Simulation summary

We ran r2SCAN on the (110) surface of TiRuRhZn (P4mm) (4.3 Å film) and found that its mean distance to the nearest neighbour is 2.499 Å, its distance between the film's outermost nuclei is 2.519 Å and its shortest distance between two atoms is 2.437 Å.
We ran PBEsol on a thin (001)-oriented layer of Ti3Ni (about 8 Å thick, with Fe for the outermost Ni) and found that its mean distance to the nearest neighbour is 2.411 Å, its height between the outermost atoms is 6.095 Å and its distance from a replaced site to the nearest atom of the rest of the film is 2.253 Å.
When the (100) surface of CdZnS2 (P-4m2) (5.9 Å film) is calculated with HSE06, the mean distance to the nearest neighbour is 2.380 Å, the distance between the film's outermost nuclei is 4.357 Å and the shortest distance between two atoms is 2.292 Å.
We ran r2SCAN on a (100)-oriented BaAg2GaSn surface (No. 129) (11.8 Å film) and found that its mean distance to the nearest neighbour is 2.853 Å, its distance between the film's outermost nuclei is 9.828 Å and its shortest distance between two atoms is 2.590 Å.
When the (001) surface of TiSnS4 (P21/c) (12.2 Å film) is calculated with r2SCAN, the mean distance to the nearest neighbour is 2.352 Å, the distance between the film's outermost nuclei is 12.19 Å and the shortest distance between two atoms is 2.059 Å.
When a (110)-oriented Ca5Pd4Ag surface (No. 123) (9.9 Å film) is calculated with r2SCAN, the mean distance to the nearest neighbour is 2.913 Å, the distance between the film's outermost nuclei is 7.797 Å and the shortest distance between two atoms is 2.837 Å.
We ran HSE06 on the (100) surface of CdHg2Zn2Se5 (Imm2) (6.2 Å film) and found that its mean distance to the nearest neighbour is 2.527 Å, its distance between the film's outermost nuclei is 4.701 Å and its shortest distance between two atoms is 2.431 Å.
When a (11-20)-oriented YNi4GaAl2 surface (No. 166) (4.0 Å film) is calculated with r2SCAN, the mean distance to the nearest neighbour is 2.406 Å, the distance between the film's outermost nuclei is 2.587 Å and the shortest distance between two atoms is 2.323 Å.
We ran r2SCAN on a (101)-oriented Ti4Ru5Al surface (No. 123) (6.0 Å film) and found that its mean distance to the nearest neighbour is 2.437 Å, its distance between the film's outermost nuclei is 5.116 Å and its shortest distance between two atoms is 2.382 Å.
When the (110) surface of SrSbS2I (P21/m) (16.8 Å film) is calculated with HSE06, the mean distance to the nearest neighbour is 2.700 Å, the distance between the film's outermost nuclei is 15.78 Å and the shortest distance between two atoms is 2.372 Å.
We ran r2SCAN on a (101)-oriented CaLaCo4Ge4 surface (No. 123) (3.7 Å film) and found that its mean distance to the nearest neighbour is 2.276 Å, its distance between the film's outermost nuclei is 3.842 Å and its shortest distance between two atoms is 2.196 Å.